Computed values

| Crystal | Symmetry | System | Functional | Remark | Result |
|---|---|---|---|---|---|
| monoclinic AgCsS3 | C2/c, no. 15 | antimony-for-sulfur substitution (SbS) (6-fold site), 1 in 24 | hybrid DFT (HSE06) | - | computed largest gap near E_F 1.340 eV; computed energy separation between the highest filled and lowest empty states 1.340 eV; net spin magnetization integrated over the cell 1 μB; maximum spin magnetic moment on a single atom 0.244 μB |
| Cu2ZnSiSTe3 | Cm | Se substituting for Te (site 1 of 2), 1 in 12 | DFT (LDA) | - | computed energy separation between the highest filled and lowest empty states 0.123 eV |
| orthorhombic NiCo3La2Si4 | C222, no. 21 | zinc-for-cobalt substitution (ZnCo) (site 1 of 3), 1 in 9 | DFT (r2SCAN) | - | density of states within about 0.4 eV of the Fermi energy 0.541 states/eV per atom; spin polarization near E_F 2.19 %; maximum spin magnetic moment on a single atom 1.327 μB |
| rhombohedral HgNa2K2As2 (0001) surface | R-3m, no. 166 | 9.4 Å film | DFT (LDA) | doubtful: it includes the strain energy of another functional's geometry | surface energy σ 0.17 J m⁻² |
| In4GaP4As | Imm2 | (010) surface, 6.2 Å film | hybrid DFT (HSE06) | - | electron affinity (EA) 4.58 eV |
| monoclinic ScGeTe3 | P2_1/m, no. 11 | ultrathin sheet, 2 layers | rVV10 | - | energy of cleavage 0.43 J m⁻² |
| MgZn4Se5 | I-4 | (100) surface, 18.0 Å film | DFT (r2SCAN) | - | surface energy σ 0.80 J m⁻² |
| tetragonal AlInZrHf | P4mm, no. 99 | tin-for-indium substitution (SnIn), 1 in 8 | hybrid DFT (HSE06) | - | density of states within about 0.4 eV of the Fermi energy 0.506 states/eV per atom |
| WMoCuAl5 | P4/mmm | neutral W-on-Mo antisite, 32-atom cell, from the pure elements | MACE-MPA-0 (machine-learned potential) | - | defect formation enthalpy ΔH_f 0.48 eV |
| trigonal RuSrBa2Sb2O6 | P-3m1, no. 164 | - | SCAN | - | computed band gap 0.00 eV |
| monoclinic Ge9C (0 1 0) surface | Cm, no. 8 | 7.7 Å film | HSE03 | - | computed band gap 0.34 eV |
| tetragonal CuZr4Mg | P4/mmm, no. 123 | neutral copper vacancy (VCu), 24-atom cell | HSEsol | - | density of states within about 0.4 eV of the Fermi energy 0.610 states/eV per atom |
| cubic Zn2AgSc | Fm-3m, no. 225 | - | hybrid DFT (HSE06) | - | density of states within about 0.4 eV of the Fermi energy 0.300 states/eV per atom |
| rhombohedral CoFe3Si4 | R3, no. 146 | neutral carbon in an interstitial position (C_i), 32-atom cell, from the pure elements | SevenNet-l3i5 (machine-learned potential) | - | defect formation enthalpy ΔH_f 2.41 eV |
| orthorhombic ordered In0.8Ga0.2Te (1 0 0) surface | Immm, no. 71 | 8.6 Å film | MS1 | doubtful: it includes the strain energy of another functional's geometry | surface energy σ 0.30 J m⁻² |
| Li2GeZrSe4 | P2/m | Cl substituting for Se (next to 1 Ge, 3 Li and 2 Zr), 1 in 16 | SevenNet-l3i5 (machine-learned potential) | - | ΔE_sub -0.53 eV |